Calculated properties

We ran r2SCAN+rVV10 on rutile-type TiO2 (pseudomorphic (101) layer, equibiaxial strain +3%, crystal symmetry P1) (remark: not checked against measurements) and found that its strain energy relative to the unstrained cell is 59.2 meV per formula unit and its average in-plane normal stress (positive in tension) is 9.0 GPa.